| Compound | Symmetry | System | Method | Result | experiment |
|---|---|---|---|---|---|
| MnPt11Ge24 | P2/m | - | PBEsol | crystallographic density Dx 10.51 g cm⁻³; decomposition energy (negative if stable) 19 meV atom⁻¹; density of states at the Fermi energy 0.39 per eV per atom | - |
| SrZnF4 | I41/a | - | r²SCAN | crystallographic density Dx 4.41 g cm⁻³; decomposition energy (negative if stable) 17 meV atom⁻¹; E_coh 4.53 eV/atom | - |
| Ir4BeGa3 | P4/mmm | - | r²SCAN | crystallographic density Dx 15.66 g cm⁻³; decomposition energy (negative if stable) 1 meV atom⁻¹; E_coh 5.60 eV/atom; density of states at the Fermi energy 0.15 per eV per atom | - |
| ordered Mg0.25Zn0.75O | Pmn21 | - | r²SCAN | crystallographic density Dx 4.99 g cm⁻³; decomposition energy (negative if stable) 25 meV atom⁻¹; E_coh 4.11 eV/atom | - |
| Li2AgIn | F-43m | - | r²SCAN | crystallographic density Dx 5.61 g cm⁻³; decomposition energy (negative if stable) -5 meV atom⁻¹; E_coh 2.42 eV/atom; density of states at the Fermi energy 0.31 per eV per atom | - |
| W2Be | I4/mcm | no spin | r²SCAN | crystallographic density Dx 16.03 g cm⁻³; E_coh 6.69 eV/atom; density of states at the Fermi energy 0.305 per eV per atom | - |
| Gd7Ni8SbO16 | P-1 | - | r²SCAN | crystallographic density Dx 6.34 g cm⁻³; decomposition energy (negative if stable) 312 meV atom⁻¹; E_coh 5.70 eV/atom | - |
| BaPt2Al5 | Immm | - | r²SCAN | crystallographic density Dx 6.88 g cm⁻³; decomposition energy (negative if stable) -48 meV atom⁻¹; E_coh 4.79 eV/atom; density of states at the Fermi energy 0.27 per eV per atom | - |
| Pb8Zr7VO24 | Pm-3m | - | r²SCANh | crystallographic density Dx 8.12 g cm⁻³; decomposition energy (negative if stable) 108 meV atom⁻¹ | - |
| Fe47ZnGe16 | I4/mmm | - | r²SCAN | crystallographic density Dx 8.09 g cm⁻³; decomposition energy (negative if stable) 8 meV atom⁻¹; E_coh 4.48 eV/atom; density of states at the Fermi energy 0.38 per eV per atom | - |
| KAgSe | P4/nmm | - | r²SCAN+rVV10 | crystallographic density Dx 4.92 g cm⁻³; E_coh 3.06 eV/atom | density = 4.84 g/cm³ (PbFCl type, X-ray density, X-ray diffraction) |
| ordered Ga0.875Al0.125Bi | F-43m | - | r²SCAN | crystallographic density Dx 7.07 g cm⁻³; decomposition energy (negative if stable) 2 meV atom⁻¹; E_coh 2.63 eV/atom; density of states at the Fermi energy 0.04 per eV per atom | - |
| Mg2GaPN4 | Pc | - | r²SCAN | crystallographic density Dx 3.88 g cm⁻³; decomposition energy (negative if stable) -4 meV atom⁻¹; E_coh 4.61 eV/atom | - |
| LaMg4Al2 | P42/mnm | - | r²SCAN | crystallographic density Dx 2.91 g cm⁻³; decomposition energy (negative if stable) 66 meV atom⁻¹; E_coh 2.73 eV/atom; density of states at the Fermi energy 0.59 per eV per atom | - |
| Sc3Ni3Al | Cmcm | - | r²SCAN | crystallographic density Dx 4.96 g cm⁻³; decomposition energy (negative if stable) 29 meV atom⁻¹; E_coh 4.76 eV/atom; density of states at the Fermi energy 0.57 per eV per atom | - |
| ZrOTe | P4/nmm | - | r²SCAN+rVV10 | crystallographic density Dx 6.53 g cm⁻³; decomposition energy (negative if stable) 21 meV atom⁻¹; E_coh 6.19 eV/atom | - |
| Mg2NbN3 | C2/c | - | r²SCAN | crystallographic density Dx 4.14 g cm⁻³; decomposition energy (negative if stable) -165 meV atom⁻¹; E_coh 5.28 eV/atom | - |
| ScSiTe3 | P-31m | - | r²SCAN+rVV10 | crystallographic density Dx 4.93 g cm⁻³; decomposition energy (negative if stable) -35 meV atom⁻¹; E_coh 4.09 eV/atom | - |
| Ti3Mn2Hg | P4/mmm | - | r²SCAN | crystallographic density Dx 7.83 g cm⁻³; decomposition energy (negative if stable) -2 meV atom⁻¹; E_coh 3.62 eV/atom; density of states at the Fermi energy 0.78 per eV per atom | - |
| HfPdCu | I4mm | - | r²SCAN | crystallographic density Dx 12.13 g cm⁻³; decomposition energy (negative if stable) -14 meV atom⁻¹; E_coh 5.33 eV/atom; density of states at the Fermi energy 0.36 per eV per atom | - |
| Hf5Zr20(CN)C24 | I4 | no spin | r²SCAN | crystallographic density Dx 7.65 g cm⁻³; E_coh 7.64 eV/atom; density of states at the Fermi energy 0.193 per eV per atom | - |
| ErAgTe2 | P-421m | - | HSE06 | crystallographic density Dx 7.53 g cm⁻³; decomposition energy (negative if stable) -8 meV atom⁻¹ | density = 7.6 g/cm³ (tetragonal, AgGdTe2 type, single crystal, X-ray) |
| Au2Zn | I4/mmm | - | r²SCAN | crystallographic density Dx 15.64 g cm⁻³; decomposition energy (negative if stable) 7 meV atom⁻¹; E_coh 2.94 eV/atom; density of states at the Fermi energy 0.25 per eV per atom | - |
| LiAg7Au8F32 | I422 | - | PBE0 | crystallographic density Dx 6.61 g cm⁻³; decomposition energy (negative if stable) 12 meV atom⁻¹ | - |